Co3 Pt7 (C2/m, No. 12)
functional: r²SCAN
Fermi-level DOS including spin-orbit effects: 0.83 per eV per atom
cohesive energy with SOC: 5.10 eV atom⁻¹

Mg3WRh4 (P4/mmm)
functional: r²SCAN
Fermi-level DOS including spin-orbit effects: 0.54 per eV per atom
cohesive energy with SOC: 4.59 eV atom⁻¹

K3CeTh2Se6 (C2/m)
functional: r²SCAN+rVV10
Fermi-level DOS including spin-orbit effects: 0.70 per eV per atom

B4 Re1 Y1 (Pbam, No. 55)
functional: r²SCAN
Fermi-level DOS including spin-orbit effects: 0.23 per eV per atom

Au3 Ba2 Zn6 (P6̄2m, No. 189)
functional: r²SCAN
Fermi-level DOS including spin-orbit effects: 0.46 per eV per atom

Sc4RuPt3 (I4/mmm)
functional: r²SCAN
Fermi-level DOS including spin-orbit effects: 0.40 per eV per atom
cohesive energy with SOC: 5.85 eV atom⁻¹

Ba1 Bi2 Mg1 (I4/mmm, No. 139)
functional: r²SCAN+rVV10
Fermi-level DOS including spin-orbit effects: 0.14 per eV per atom

Mg2Ga4Sn (P-1)
functional: r²SCAN
Fermi-level DOS including spin-orbit effects: 0.28 per eV per atom